* Nb5Cr (Cmmm), at 10 GPa: r2SCAN maximum first-shell bond length around chromium 2.806 Å, change in cell volume -4.906 %